First-principles data

Within r2SCAN, a substitutional Se impurity at the Cl site (Se(Cl)) (4-fold site) in MgH2OCl2 (#62) (6.25% Se substitution) is found to have a net μ_spin per cell of 1.002 Bohr magnetons and a maximum local spin moment of 0.523 Bohr magnetons.

A substitutional C impurity at the O site (C(O)) (next to 2 Mg and 2 Ti) in karrooite (MgTi2O5) (#63) (on 1 of 30 sublattice sites) was studied in PBEsol, where its net μ_spin per cell equals 2 Bohr magnetons and its maximum local spin moment equals 1.021 Bohr magnetons.

A substitutional P impurity at the Se site (P(Se)) (site 1 of 4) in VSnS2Se2 (#6) (12.5% P substitution) was studied in HSE03, where its net μ_spin per cell equals 3.418 Bohr magnetons and its maximum local spin moment equals 1.421 Bohr magnetons.

A neutral Si vacancy (V(Si)) in ordered MgGe0.5Si0.5O3 (#14) (simulation box of 40 atoms) was studied in LMBJ, where its net μ_spin per cell equals 4 Bohr magnetons and its maximum local spin moment equals 0.765 Bohr magnetons.